First-principles data

rev-vdW-DF2 gives Bi substituting for S in TiPtS2Se2 (space group P-3m1) (1 in 8) a lattice constant a of 3.614 Å, a lattice constant c of 11.06 Å, a mean distance from the doped site to its 3 nearest neighbours of 2.935 Å and a change in volume per atom of 2.724 %.
r2SCAN predicts that ordered In₀.₅Al₀.₅As (space group P3̄m1, #164) has a lattice constant a of 3.866 Å and a lattice constant c of 6.399 Å.
PBEsol predicts that Ga substituting for Si (next to 1 Ge, 4 Si and 5 W) in W3Ge2Si4 (space group C2/m) (12.5% Ga) has a lattice constant a of 12.17 Å, a lattice constant b of 4.584 Å, a lattice constant c of 4.608 Å, a mean distance from the doped site to its 10 nearest neighbours of 2.664 Å and a change in volume per atom of 0.910 %.
PBE predicts that Se substituting for As (next to 4 In) in In3Ga3P4As2 (space group P3m1) (1 in 6) has a lattice constant a of 4.101 Å, a lattice constant c of 20.40 Å, a mean distance from the doped site to its 4 nearest neighbours of 2.723 Å and a change in volume per atom of 0.722 %.
PBE predicts that KAuF₄ (space group I4/mcm, #140) has a lattice constant a of 6.218 Å and a lattice constant c of 11.50 Å. Experimentally, it has a = 5.99, c = 11.38 Å (KBrF4 type, X-ray powder diffraction).
PBEsol predicts that Ti₂CN (space group Pmmn, #59) has a lattice constant a of 3.002 Å, a lattice constant b of 4.243 Å, a lattice constant c of 6.019 Å, a density of 5.274 g/cm³, a mean distance to the nearest neighbour of 2.112 Å and a shortest distance between two atoms of 2.103 Å.
PBEsol gives cubic BaSnO3 (space group Pm-3m) a lattice constant a of 4.135 Å, a density of 7.141 g/cm³, a mean distance to the nearest neighbour of 2.239 Å and a mean distance from Ba to its 12 nearest neighbours of 2.924 Å. When it is measured, a = 4.116 Å (cubic) and the density is 7.24 g/cm³.
PBEsol gives Sn substituting for Al (site 3 of 7) in TaNbAl6 (space group C2/m) (4.17% Sn) a lattice constant a of 14.36 Å, a lattice constant b of 3.845 Å, a lattice constant c of 9.384 Å, a mean distance from the doped site to its 12 nearest neighbours of 2.879 Å and a change in volume per atom of 1.248 %.
PBE gives indium replacing germanium in half-Heusler TiPtGe (sublattice concentration 1/8) a lattice constant a of 6.022 Å, a mean distance from the doped site to its 4 nearest neighbours of 2.678 Å and a change in volume per atom of 1.726 %.
rev-vdW-DF2 gives phosphorus replacing tellurium (3-fold site) in SnSb₂S₂Te₂ (space group R3m, #160) (sublattice concentration 1/8) a lattice constant a of 4.109 Å, a lattice constant c of 39.23 Å, a mean distance from the doped site to its 3 nearest neighbours of 2.650 Å and a change in volume per atom of -2.518 %.
PBE predicts that iron replacing titanium (6-fold site) in BaSrTi₂O₆ (space group P4mm, #99) (sublattice concentration 1/6) has a lattice constant a of 3.960 Å, a lattice constant c of 8.076 Å, a mean distance from the doped site to its 6 nearest neighbours of 1.969 Å and a change in volume per atom of -1.114 %.
PBE gives Al₄PAs₂Sb (space group R3m, #160) a lattice constant a of 4.098 Å, a lattice constant c of 40.27 Å, a density of 3.493 g/cm³, a mean distance to the nearest neighbour of 2.474 Å and a shortest distance between two atoms of 2.385 Å.